Relaxed structures from a DFT study of an In vacancy near the interface of Al2O3 on In-terminated InP(001)

They can include metastable forms and reference structures, such as a clean host or a free molecule. Learned potentials proposed many of the starting structures, and made any amorphous part.

A periodic cell (Al58H2In55O98P48, charge +1), relaxed in r2SCAN:
261
Lattice="11.8136 0 0 0 11.8136 0 0.3338 0.4991 31.6408" pbc="T T T"
In 0.516 0.137 0.06
In 8.975 3.06 0.135
O 7.894 10.858 0.113
In 2.754 3.318 0.225
In 11.507 6.29 0.16
In 6.062 0.04 0.431
In 8.922 9.229 0.902
In 2.929 9.075 0.976
P 4.515 4.763 1.548
P 7.408 1.784 1.697
P 10.28 4.646 1.691
P 1.543 1.714 1.819
P 1.353 7.405 1.842
P 7.304 7.489 1.758
P 10.648 10.783 1.851
P 4.538 10.63 2.027
In 5.894 3.282 3.138
In 8.965 0.31 3.19
In 11.812 3.195 3.181
In 3.062 6.076 3.219
In 8.84 6.093 3.243
In 0.045 9.11 3.306
In 2.971 0.325 3.383
In 5.965 8.987 3.364
P 4.541 1.778 4.739
P 1.542 4.617 4.682
P 7.38 4.641 4.744
P 10.359 7.58 4.71
P 7.499 10.572 4.675
P 10.361 1.774 4.755
P 4.417 7.582 4.796
P 1.549 10.554 4.799
In 6.005 0.228 6.164
In 11.836 0.244 6.192
In 3.004 3.185 6.208
In 8.877 3.204 6.236
In 0.072 6.12 6.156
In 5.944 6.122 6.236
In 8.921 9.088 6.189
In 2.997 9.094 6.286
P 1.525 1.703 7.678
P 7.431 1.694 7.718
P 4.47 4.642 7.713
P 10.401 4.676 7.681
P 1.5 7.588 7.712
P 7.438 7.625 7.682
P 4.52 10.59 7.69
P 10.378 10.564 7.687
In 3.015 0.242 9.146
In 11.858 3.173 9.149
In 8.936 6.163 9.15
In 8.92 0.221 9.179
In 5.95 3.174 9.188
In 2.999 6.116 9.168
In 5.969 9.095 9.165
In 11.819 9.066 9.165
P 7.466 4.675 10.618
P 4.502 7.582 10.628
P 1.509 10.564 10.599
P 4.462 1.703 10.68
P 10.408 1.694 10.66
P 1.51 4.65 10.656
P 10.369 7.614 10.713
P 7.451 10.549 10.673
In 2.952 9.042 12.01
In 5.991 0.24 12.117
In 2.98 3.195 12.139
In 8.938 3.211 12.099
In 6.028 6.154 12.114
In 11.874 12.002 12.121
In 11.859 6.101 12.153
In 8.872 9.075 12.203
P 4.465 10.447 13.483
P 1.453 1.725 13.65
P 7.452 1.762 13.561
P 4.528 4.675 13.558
P 1.551 7.619 13.618
P 10.39 4.644 13.658
P 7.41 7.598 13.732
P 10.367 10.599 13.665
In 3.228 0.359 14.766
In 3.137 6.187 15.033
In 11.562 8.789 14.959
In 8.899 0.361 15.128
In 5.988 3.226 15.066
In 5.867 9.117 15.149
In 11.681 3.089 15.237
In 8.955 6.106 15.195
P 1.833 4.417 16.335
P 4.796 1.365 16.415
P 7.316 10.711 16.48
P 7.454 4.588 16.661
P 10.417 1.542 16.757
P 10.566 7.406 16.78
P 4.401 7.647 16.751
P 2.716 9.058 17.627
In 8.915 9.108 17.553
In 3.094 2.573 17.678
In 6.347 6.454 17.948
In 8.894 2.964 18.184
O 1.653 7.93 18.317
In 0.627 11.825 18.277
In 1.573 5.672 18.385
In 6.17 12.045 18.474
O 7.377 8.084 18.621
O 1.46 1.988 18.793
O 3.284 9.808 18.87
O 7.771 1.408 19.172
O 4.38 3.28 19.152
H 9.525 4.07 19.349
O 8.614 10.275 19.343
O 4.281 0.632 19.673
O 3.276 5.944 19.662
Al 0.809 8.347 19.836
O 0.714 4.571 19.931
O 5.982 5.836 19.944
O 11.135 9.208 19.915
Al 7.21 9.275 19.935
O 5.77 10.297 19.882
Al 4.573 4.77 19.99
Al 4.068 10.771 20.225
Al 1.079 2.843 20.258
Al 10.039 10.707 20.348
O 11.577 11.656 20.29
Al 4.336 2.163 20.736
O 11.8 7.037 20.749
O 2.219 8.341 20.936
Al 7.906 1.423 20.98
O 11.35 2.464 21.007
O 6.185 2.167 21.13
O 2.565 2.888 21.236
Al 3.046 6.826 21.179
O 9.47 0.487 21.345
Al 0.394 5.483 21.399
O 7.125 8.214 21.395
Al 6.168 6.7 21.521
O 4.694 4.016 21.583
Al 10.782 8.394 21.581
O 8.457 3.069 21.724
O 9.443 9.636 21.674
Al 11.322 0.788 21.826
O 3.103 10.626 21.799
Al 10.192 3.254 22.132
Al 6.641 3.662 22.141
O 2.073 5.639 22.108
O 4.506 6.909 22.095
O 7.246 11.953 22.158
O 4.224 1.087 22.314
O 10.833 4.915 22.352
Al 2.085 9.271 22.49
O 1.189 0.905 22.56
Al 3.02 4.05 22.588
O 6.856 5.435 22.554
O 9.745 7.402 22.637
O 0.265 9.118 22.609
Al 8.35 8.608 22.734
Al 5.886 1.043 22.835
Al 8.884 11.525 23.029
Al 2.784 12.07 22.974
O 10.769 11.505 23.266
O 10.922 2.326 23.454
O 6.391 2.671 23.588
Al 10.156 6.024 23.642
O 1.553 3.731 23.745
O 2.796 8.087 23.663
O 4.09 4.735 23.872
O 8.458 10.007 23.912
Al 0.994 2.038 23.96
Al 3.745 6.549 23.996
Al 11.737 10.265 23.963
O 7.537 7.717 24.059
O 1.79 10.362 24.117
O 8.74 1.146 24.154
Al 7.121 6.032 24.262
O 8.848 5.204 24.443
O 2.752 1.206 24.523
O 6.072 0.43 24.6
O 11.649 6.363 24.555
Al 7.238 1.748 24.819
O 5.26 6.871 24.823
Al 1.111 5.108 24.858
Al 10.224 1.646 25.09
Al 2.363 8.97 25.152
Al 8.115 8.965 25.33
O 12.018 1.433 25.412
Al 4.984 4.469 25.369
O 6.706 4.754 25.415
O 2.54 5.984 25.353
O 10.966 9.58 25.383
O 6.319 9.577 25.603
O 9.408 7.607 25.751
Al 8.45 4.138 25.899
Al 11.317 7.78 25.852
O 10.149 3.332 25.972
Al 5.371 8.17 26.043
Al 3.64 1.353 26.056
O 4.571 2.909 26.127
Al 6.035 11.244 26.074
O 7.751 2.514 26.261
O 1.21 8.334 26.303
O 3.684 8.761 26.272
O 0.999 4.284 26.436
O 9.681 0.478 26.481
O 4.517 11.787 26.762
O 8.56 9.736 26.915
Al 10.232 10.535 26.877
Al 0.708 0.982 26.998
O 4.453 5.294 26.962
Al 2.581 5.085 27.133
Al 11.366 3.599 27.236
O 11.071 6.546 27.179
Al 9.302 6.654 27.234
O 6.556 7.442 27.207
O 12.025 11.176 27.22
O 2.352 1.43 27.308
O 8.614 5.06 27.434
O 6.893 12.098 27.411
Al 8.384 1.296 27.595
Al 2.565 8.104 27.678
Al 4.777 3.628 27.885
O 11.502 2.005 28.041
O 1.899 6.446 28.069
Al 5.536 6.314 28.216
Al 7.649 8.866 28.269
O 3.036 3.793 28.359
O 4.146 7.56 28.439
O 10.792 9.426 28.408
Al 12.066 6.149 28.545
Al 5.353 12.162 28.545
O 4.854 2.068 28.634
O 6.13 4.617 28.605
O 6.075 9.675 28.618
O 8.827 7.479 28.663
O 8.553 2.687 28.762
O 11.655 4.444 28.81
O 1.982 9.527 28.803
Al 0.388 10.371 28.757
Al 3.035 1.915 28.941
Al 7.858 4.261 28.9
O 9.192 12.129 29.032
O 3.658 11.943 29.347
Al 10.636 1.235 29.418
Al 5.139 8.539 29.533
Al 10.006 8.404 29.68
O 11.468 7.125 29.799
O 8.466 9.548 29.777
O 6.069 7.069 29.896
Al 2.994 10.487 29.949
O 11.78 11.721 29.881
Al 8.032 11.216 30.001
O 6.426 12.02 30.02
O 1.719 2.162 30.145
Al 0.55 3.507 30.171
O 8.097 4.844 30.604
O 10.895 2.497 30.721
O 4.131 9.339 30.682
H 4.274 3.022 30.86
O 1.268 4.754 31.191
O 10.367 8.438 31.434
O 2.08 10.81 31.409
In 6.771 6.222 31.628

A periodic cell (Al58H2In55O98P48, net moment 1 μB), relaxed in r2SCAN:
261
Lattice="11.8136 0 0 0 11.8136 0 0.3338 0.4991 31.6408" pbc="T T T"
In 6.444 5.719 -0.003
In 0.504 0.136 0.067
In 8.983 3.064 0.146
O 7.91 10.86 0.101
In 2.757 3.322 0.226
In 11.504 6.304 0.158
In 6.078 0.038 0.433
In 8.934 9.237 0.914
In 2.935 9.086 0.993
P 4.534 4.748 1.556
P 7.429 1.775 1.706
P 10.302 4.644 1.692
P 1.561 1.707 1.817
P 1.369 7.398 1.843
P 7.33 7.48 1.763
P 10.664 10.776 1.867
P 4.563 10.623 2.035
In 8.987 0.305 3.216
In 11.841 3.191 3.191
In 5.918 3.272 3.157
In 3.087 6.071 3.229
In 8.866 6.086 3.259
In 0.068 9.101 3.324
In 2.994 0.321 3.393
In 5.992 8.977 3.376
P 1.58 4.604 4.689
P 10.393 7.562 4.723
P 7.531 10.551 4.687
P 4.573 1.76 4.75
P 10.401 1.762 4.763
P 7.416 4.624 4.754
P 4.455 7.565 4.806
P 1.585 10.539 4.806
In 6.036 0.203 6.187
In 11.878 0.231 6.216
In 3.042 3.171 6.23
In 0.118 6.107 6.177
In 8.957 9.068 6.214
In 8.921 3.188 6.256
In 5.986 6.106 6.26
In 3.037 9.08 6.305
P 1.575 1.682 7.696
P 7.483 1.659 7.718
P 4.517 4.622 7.726
P 10.462 4.647 7.688
P 1.557 7.564 7.727
P 7.488 7.595 7.706
P 10.425 10.539 7.695
P 4.56 10.565 7.712
In 3.059 0.219 9.188
In 8.965 0.186 9.205
In 6.002 3.137 9.193
In 0.11 3.159 9.187
In 3.054 6.093 9.209
In 9.014 6.136 9.173
In 6.008 9.059 9.2
In 11.881 9.053 9.185
P 7.552 4.611 10.601
P 1.545 10.551 10.628
P 4.523 1.687 10.693
P 10.474 1.655 10.666
P 1.579 4.621 10.696
P 4.551 7.553 10.668
P 10.473 7.566 10.72
P 7.5 10.511 10.684
In 6.028 0.2 12.141
In 9.017 3.163 12.119
In 6.104 6.063 12.101
In 2.971 9.016 12.065
In 3.054 3.168 12.2
In 0.177 6.111 12.236
In 8.961 9.03 12.187
In 11.918 11.992 12.19
P 4.485 10.465 13.476
P 7.539 1.69 13.567
P 4.61 4.645 13.591
P 1.59 1.657 13.691
P 10.472 4.613 13.661
P 7.54 7.501 13.665
P 1.666 7.583 13.725
P 10.439 10.495 13.667
In 6.052 3.139 15.049
In 5.766 8.843 14.982
In 3.071 11.858 15.029
In 3.718 6.562 15.102
In 8.89 11.968 15.088
In 11.907 3.149 15.176
In 9.038 6.053 15.223
In 11.81 8.913 15.163
P 2.045 4.666 16.248
P 4.758 1.357 16.406
P 7.185 10.558 16.403
P 7.467 4.547 16.634
P 1.454 10.543 16.603
P 10.404 1.604 16.651
P 10.578 7.379 16.806
In 8.789 8.982 17.5
In 3.129 2.762 17.574
In 6.062 6.439 17.813
P 2.763 9.228 17.877
In 0.279 0.414 18.2
In 8.83 2.97 18.153
In 1.494 5.816 18.32
O 1.598 8.088 18.363
In 6.087 12.056 18.398
O 7.162 8.052 18.531
O 1.474 2.06 18.728
O 7.748 1.365 19.13
O 4.349 3.334 19.146
O 2.795 10.16 19.16
H 9.604 3.943 19.349
O 8.534 10.177 19.328
O 4.294 0.695 19.725
O 3.224 6.009 19.667
O 5.616 10.252 19.825
O 0.697 4.641 19.888
O 5.956 5.857 19.943
Al 0.831 8.461 19.916
Al 7.065 9.236 19.852
Al 4.533 4.832 19.97
O 11.127 9.276 19.97
O 11.488 11.727 20.126
Al 1.082 2.924 20.206
Al 9.953 10.695 20.303
Al 3.998 10.87 20.302
Al 4.332 2.238 20.713
O 11.808 7.109 20.775
Al 7.887 1.438 20.933
O 11.366 2.485 20.969
O 2.234 8.382 21.021
O 6.191 2.22 21.104
O 2.53 2.925 21.218
Al 3.031 6.852 21.201
O 9.458 0.493 21.303
Al 0.386 5.533 21.374
O 7.09 8.232 21.364
Al 6.142 6.707 21.5
O 4.658 4.048 21.566
Al 10.765 8.443 21.607
O 8.463 3.083 21.69
O 9.418 9.692 21.704
Al 11.306 0.804 21.771
O 3.122 10.676 21.923
Al 10.195 3.28 22.089
Al 6.653 3.69 22.114
O 2.051 5.661 22.121
O 4.489 6.92 22.128
O 7.227 11.973 22.116
O 4.216 1.186 22.318
O 10.823 4.943 22.321
O 1.17 0.91 22.529
O 6.848 5.454 22.545
Al 3.003 4.071 22.577
O 9.718 7.434 22.633
O 0.26 9.152 22.629
Al 2.09 9.306 22.569
Al 8.304 8.631 22.712
Al 5.885 1.085 22.801
Al 8.875 11.508 22.983
Al 2.792 12.156 22.963
O 10.766 11.516 23.221
O 10.906 2.345 23.421
O 6.412 2.694 23.563
Al 10.14 6.042 23.62
O 1.53 3.742 23.738
O 2.791 8.106 23.721
Al 0.953 2.055 23.93
O 4.071 4.744 23.874
O 8.416 10.023 23.91
Al 3.734 6.561 23.997
O 7.508 7.73 24.046
Al 11.719 10.291 23.983
O 8.735 1.135 24.119
O 1.74 10.354 24.2
Al 7.11 6.041 24.251
O 8.838 5.215 24.43
O 2.721 1.24 24.517
O 6.061 0.446 24.569
O 11.627 6.375 24.55
Al 7.241 1.75 24.786
O 5.24 6.867 24.846
Al 1.091 5.116 24.851
Al 10.201 1.647 25.065
Al 2.33 8.973 25.208
Al 8.089 8.972 25.321
O 11.99 1.42 25.381
Al 4.969 4.498 25.371
O 6.696 4.765 25.41
O 2.521 5.98 25.363
O 10.928 9.585 25.385
O 6.287 9.58 25.601
O 9.377 7.609 25.754
Al 8.435 4.142 25.884
Al 11.287 7.783 25.857
Al 3.622 1.372 26.044
O 10.133 3.331 25.954
Al 6.013 11.259 26.044
O 4.555 2.927 26.119
Al 5.344 8.174 26.057
O 7.743 2.51 26.233
O 1.173 8.326 26.345
O 3.657 8.75 26.322
O 0.973 4.283 26.427
O 9.659 0.476 26.459
O 4.497 11.799 26.732
O 8.53 9.738 26.913
Al 10.203 10.536 26.876
Al 0.687 0.978 26.972
O 4.437 5.301 26.975
Al 2.559 5.081 27.127
Al 11.344 3.595 27.227
O 11.042 6.535 27.174
Al 9.275 6.651 27.232
O 6.525 7.448 27.224
O 12.003 11.176 27.219
O 2.329 1.428 27.291
O 8.593 5.054 27.427
O 6.873 12.096 27.394
Al 8.367 1.293 27.576
Al 2.542 8.088 27.716
Al 4.759 3.627 27.882
O 11.481 1.996 28.021
O 1.876 6.428 28.082
Al 5.514 6.313 28.236
O 3.015 3.782 28.346
Al 7.62 8.864 28.266
O 10.77 9.423 28.402
Al 12.037 6.136 28.541
O 4.118 7.542 28.487
Al 5.344 12.152 28.536
O 4.836 2.06 28.619
O 6.112 4.614 28.614
O 6.045 9.677 28.62
O 8.525 2.678 28.743
O 8.804 7.477 28.661
O 11.636 4.431 28.805
O 1.958 9.52 28.827
Al 0.367 10.368 28.754
Al 3.017 1.905 28.926
Al 7.843 4.254 28.899
O 9.187 12.123 29.01
O 3.645 11.93 29.327
Al 10.632 1.227 29.409
Al 5.126 8.537 29.551
Al 9.984 8.404 29.674
O 11.435 7.108 29.796
O 8.444 9.546 29.767
O 6.07 7.073 29.909
O 11.768 11.713 29.883
Al 2.98 10.486 29.959
Al 8.03 11.217 29.993
O 6.423 12.023 30.015
O 1.704 2.148 30.132
Al 0.546 3.5 30.166
O 8.097 4.834 30.601
O 10.887 2.491 30.711
O 4.122 9.346 30.694
H 4.26 3.045 30.83
O 1.269 4.747 31.18
O 10.376 8.463 31.421
O 2.085 10.822 31.424

A periodic cell (Al58H2In55O98P48, charge +3), relaxed in r2SCAN:
261
Lattice="11.8136 0 0 0 11.8136 0 0.3338 0.4991 31.6408" pbc="T T T"
In 0.52 0.129 0.056
O 7.918 10.854 0.119
In 8.987 3.056 0.154
In 2.765 3.319 0.232
In 11.517 6.285 0.166
In 6.078 0.022 0.443
In 8.933 9.217 0.917
In 2.926 9.064 0.964
P 4.522 4.757 1.544
P 7.412 1.774 1.7
P 10.287 4.641 1.696
P 1.543 1.707 1.809
P 1.357 7.396 1.841
P 7.305 7.481 1.758
P 10.657 10.774 1.854
P 4.534 10.614 2.018
In 5.887 3.265 3.132
In 8.962 0.293 3.186
In 11.807 3.175 3.175
In 3.056 6.059 3.213
In 8.831 6.077 3.24
In 0.043 9.092 3.303
In 2.965 0.307 3.369
In 5.951 8.97 3.357
P 4.529 1.759 4.731
P 1.532 4.599 4.678
P 7.366 4.626 4.739
P 10.347 7.563 4.704
P 7.486 10.554 4.667
P 10.354 1.757 4.752
P 4.403 7.566 4.792
P 1.546 10.536 4.792
In 5.985 0.204 6.147
In 11.863 6.093 6.139
In 11.823 0.216 6.171
In 2.984 3.157 6.192
In 8.857 3.182 6.219
In 5.923 6.102 6.221
In 8.9 9.063 6.173
In 2.982 9.073 6.278
P 1.508 1.669 7.67
P 7.408 1.672 7.707
P 4.444 4.621 7.699
P 10.375 4.651 7.675
P 1.468 7.568 7.699
P 7.412 7.604 7.676
P 10.357 10.54 7.67
P 4.506 10.566 7.692
In 2.989 0.206 9.132
In 8.895 0.191 9.144
In 11.822 3.125 9.115
In 2.957 6.087 9.131
In 8.9 6.135 9.128
In 11.778 9.036 9.142
In 5.923 3.155 9.156
In 5.951 9.069 9.159
P 1.456 4.616 10.621
P 7.435 4.645 10.617
P 4.455 7.55 10.604
P 1.462 10.533 10.59
P 4.441 1.683 10.665
P 10.368 1.657 10.655
P 10.315 7.592 10.707
P 7.459 10.516 10.675
In 2.88 8.979 11.974
In 6 0.233 12.059
In 2.935 3.179 12.077
In 8.903 3.173 12.077
In 11.782 6.046 12.098
In 5.975 6.127 12.071
In 11.806 11.943 12.101
In 8.859 9.049 12.232
P 4.43 10.442 13.379
P 4.493 4.622 13.528
P 1.385 1.704 13.605
P 7.45 1.726 13.597
P 1.478 7.514 13.561
P 10.293 4.639 13.672
P 7.297 7.603 13.719
P 10.419 10.502 13.751
In 3.238 0.391 14.6
In 5.913 3.17 15.047
In 3.092 6.139 14.966
In 11.642 8.666 15.092
In 5.751 9.154 15.101
In 8.834 12.006 15.084
In 11.716 3.154 15.16
In 8.818 6.126 15.166
P 1.878 4.299 16.326
P 4.758 1.253 16.384
P 7.242 10.671 16.517
P 10.198 1.751 16.707
P 7.204 4.696 16.66
P 4.106 7.806 16.672
P 10.384 7.31 16.811
P 1.938 8.736 17.284
In 8.807 9.054 17.598
In 3.123 2.486 17.674
In 6.074 6.638 17.913
In 8.575 3.17 18.207
O 1.326 7.507 18.184
In 1.585 5.446 18.419
O 1.814 9.762 18.432
In 6.121 12.026 18.477
O 7.136 8.222 18.628
In 11.472 1.064 18.721
O 1.498 2.005 18.919
O 4.381 3.362 19.107
O 7.728 1.437 19.179
H 9.522 4.067 19.343
O 8.557 10.277 19.393
O 3.297 5.946 19.626
O 4.295 0.77 19.7
Al 0.882 8.492 19.687
O 6.014 5.913 19.917
O 11.11 9.206 19.897
Al 4.63 4.845 19.959
Al 7.116 9.344 20.005
O 0.8 4.513 20.069
O 5.698 10.423 20.067
O 11.553 11.636 20.31
Al 1.223 2.834 20.442
Al 10.012 10.639 20.384
Al 4.43 2.32 20.659
O 11.884 7.082 20.728
O 2.268 8.348 20.838
O 11.363 2.39 20.881
Al 4.34 11.261 20.884
Al 7.911 1.404 20.993
Al 3.079 6.845 21.134
O 6.18 2.149 21.182
O 9.481 0.485 21.354
O 2.719 2.821 21.358
Al 0.438 5.556 21.437
O 7.139 8.246 21.422
O 4.768 4.058 21.537
Al 6.199 6.723 21.53
Al 10.834 8.359 21.548
O 8.468 3.065 21.693
O 9.491 9.621 21.721
O 3.005 10.578 21.856
Al 11.302 0.799 21.951
Al 10.209 3.26 22.069
O 2.138 5.663 22.113
O 4.528 6.923 22.077
Al 6.669 3.668 22.174
O 7.271 11.924 22.161
O 4.354 0.646 22.314
O 10.871 4.897 22.329
Al 2.073 9.19 22.432
O 6.885 5.441 22.547
O 1.223 0.902 22.564
Al 3.073 4.101 22.63
O 9.778 7.373 22.607
O 0.287 9.111 22.616
Al 8.396 8.593 22.752
Al 5.954 0.997 22.921
Al 8.892 11.507 23.064
Al 2.718 11.907 23.13
O 10.963 2.262 23.33
O 10.776 11.477 23.297
O 6.404 2.647 23.605
Al 10.18 6.013 23.636
O 2.802 8.095 23.649
O 1.575 3.753 23.723
O 4.161 4.744 23.864
O 8.471 9.996 23.931
Al 1.084 2.049 23.97
Al 3.773 6.566 23.99
Al 11.749 10.236 23.986
O 8.766 1.176 24.135
O 7.57 7.704 24.057
O 1.808 10.411 24.147
Al 7.155 6.028 24.266
O 8.873 5.181 24.417
O 2.819 1.256 24.504
O 11.675 6.358 24.536
O 6.153 0.413 24.641
O 5.284 6.868 24.83
Al 7.277 1.757 24.867
Al 1.136 5.121 24.871
Al 10.253 1.639 25.087
Al 2.386 8.978 25.149
O 2.581 5.978 25.331
Al 8.128 8.946 25.349
O 12.05 1.438 25.378
Al 5.016 4.511 25.398
O 6.744 4.751 25.414
O 10.975 9.561 25.392
O 6.337 9.56 25.603
O 9.429 7.586 25.751
O 10.201 3.337 25.917
Al 8.495 4.143 25.899
Al 11.336 7.773 25.86
Al 3.682 1.376 26.084
O 4.606 2.93 26.123
Al 5.389 8.16 26.073
Al 6.07 11.218 26.113
O 7.801 2.528 26.288
O 1.231 8.327 26.281
O 3.704 8.768 26.258
O 1.034 4.279 26.429
O 9.698 0.474 26.458
O 4.54 11.786 26.748
O 8.578 9.731 26.917
Al 10.246 10.532 26.893
Al 0.721 0.989 26.991
O 4.48 5.308 26.977
Al 11.386 3.613 27.231
Al 2.61 5.082 27.152
O 11.105 6.536 27.175
Al 9.333 6.65 27.248
O 6.6 7.428 27.203
O 12.042 11.18 27.203
O 2.367 1.441 27.296
O 8.67 5.044 27.435
O 6.917 12.106 27.422
Al 8.416 1.288 27.612
Al 2.589 8.112 27.676
Al 4.81 3.632 27.898
O 11.499 2.01 28.012
O 1.925 6.453 28.061
Al 5.578 6.316 28.23
Al 7.674 8.86 28.28
O 3.068 3.794 28.359
O 4.183 7.572 28.41
O 10.812 9.431 28.405
O 4.873 2.063 28.618
O 6.175 4.612 28.596
Al 12.095 6.154 28.556
O 6.092 9.674 28.591
Al 5.377 12.162 28.564
O 8.855 7.476 28.67
O 8.613 2.679 28.771
O 11.685 4.447 28.803
O 2.002 9.535 28.782
Al 0.407 10.383 28.751
Al 3.052 1.919 28.949
Al 7.902 4.251 28.91
O 9.219 12.112 29.017
O 3.675 11.946 29.34
Al 10.644 1.255 29.413
Al 5.159 8.546 29.527
Al 10.03 8.407 29.689
O 11.496 7.138 29.8
O 8.483 9.546 29.776
O 6.089 7.074 29.893
Al 3.008 10.489 29.941
O 11.796 11.738 29.861
Al 8.06 11.215 30.011
O 6.451 12.014 30.026
O 1.722 2.164 30.129
Al 0.562 3.512 30.181
O 8.117 4.839 30.607
O 10.907 2.505 30.719
O 4.144 9.34 30.669
H 4.263 3.015 30.843
O 1.283 4.764 31.189
O 10.375 8.428 31.442
O 2.08 10.8 31.391
In 6.787 6.218 31.631
